{"formula": "w-AlN", "case": "germanium on the nitrogen site (Ge_N), charge +1, spin 1, about Cs symmetry, nucleus: Al with 3 N at 1.86 to 1.88 Å and 1 Ge at 2.28 Å, 2.28 Å from the atom with the most spin", "xc": "r2SCAN on HSE06 geometries", "remark": "the isotropic part lacks core polarization", "isotropic ²⁷Al HFCC [MHz]": -0.05, "²⁷Al dipolar hyperfine coupling b (A_∥ = a_iso + 2b) [MHz]": 3.01}
{"formula": "alpha-Al2O3", "sg": "R-3c", "case": "Ga on Al's site, charge +1, spin 1/2, about C1 symmetry, nucleus: Al with 6 O at 1.83 to 2.03 Å, 2.03 Å from the atom with the most spin", "xc": "PBEsol on HSE06 geometries", "remark": "the isotropic part lacks core polarization", "isotropic ²⁷Al HFCC [MHz]": -6.91, "²⁷Al dipolar hyperfine coupling b (A_∥ = a_iso + 2b) [MHz]": 0.43}